α-cristobalite SiO2 (101) with silanol number α_OH = 4.9 nm⁻² (single silanols), Mn atom (in C5H5Mn; bonded to 5 C, and to 2 O of the surface) of the adsorbed product of the step O-H* + MnCp2 → O-Mn(C5H5)* + CpH, coverage 0.61 per nm²
functional: PBEsol ΔSCF on r2SCAN+rVV10 geometries
remark: its lab check passed, but had no case like this; its calibration, in a metal, may not carry over; the product may have lower forms; less sure, as electrons probably drifted into a level that the hole pulls down; about the mean of a spin-split line; less sure for a transition metal in a compound
binding energy E_b of the manganese 2p3/2 level with respect to the vacuum level of the surface without adsorbates (calibrated to one measured line): 646.23 eV